Calculated properties

Crystal; Space group; Method; Remark; Formation energy [eV/atom]
barium hafnium zirconium sulfide Ba2HfZrS6; P-3m1; PBE; -; -1.80
SnSi5C6; Cm; SevenNet-l3i5 (machine-learned potential); -; -0.05
Mg4NSbBr2; I-4m2; PBEsol; -; -0.74
NbSi7C8; P3m1; SevenNet-0 (machine-learned potential); -; -0.23
Sb2FeAlO6; C2/m; PBE; doubtful: it includes the strain energy of another functional's geometry; -1.41
indium gold aluminum arsenide InAuAlAs3; Cm; PBEsol; -; -0.04
SnZrS2Se2; P3m1; PBE+D3(BJ); -; -0.97
Pb2ZrHfO6; P4/mmm; PBE; -; -2.51